DFT results

MnZnO2(0001) in P3m1, no. 156 by r²SCAN (remark: may be polar) → γ_surf 1.2 J/m²
CoLa2Sb4 in P-4m2, no. 115 by r²SCAN → maximum on-site magnetic moment 1.67 μB, Js 0.00 T, absolute DOS spin polarization at EF 0.00 %, energy gain of the FM state over the most stable alternative spin configuration -34 meV per magnetic atom
Fe2Ca3B4C4AsP in Aea2, no. 41 by r²SCAN → modulus of elasticity in shear 75 GPa, E 182 GPa
Ni2SnO5 in C2/c by r2SCAN+U+rVV10 → calculated density 6.51 g/cm3, energy above the convex hull of competing phases 94 meV per atom
Mn5Nb2Ti3 in Cm, no. 8 by r²SCAN → net spin moment 0.2 μ_B/atom
Ta2ON2 in Cmc21 by r²SCAN → average volume per atom 11 A^3/atom
Fe2NiSiO6 in Cmme, no. 67 by r2SCAN+U → net spin moment 0.0 μ_B/atom
GaZn2MgN3 in P6_3mc, no. 186 by r²SCAN → ΔEf -0.4 eV per atom